Calculated properties

Calculations on the 180° domain wall on (100) in polar orthorhombic (Pca21) HfO2 (with the tetragonal pattern reversed and the polar layers in register, strained across the polar axis by +1.5% along a and 0% along b) with DFT (PBEsol) (remark: not checked against measurements) yield a domain wall formation energy (DWE) of 288.5 mJ/m², a barrier for the whole wall to move one step with oxygen crossing the cation plane of 30.2 mJ/m² and a polarization jump across the wall, with O passing through the cation plane of 137.8 μC/cm². Calculations on a 90° (101) domain wall with head-to-tail polarization in ferroelectric Pca2_1 ZrO₂ (a twin that exchanges a and c, by the operation (c,b,a)) with HSE06 on r²SCAN+rVV10 geometries (remark: not checked against measurements) yield a domain wall formation energy (DWE) of 389.5 mJ/m² and an energy barrier for collective wall migration by one step (O remains in its cation tetrahedron) of 118.1 mJ/m².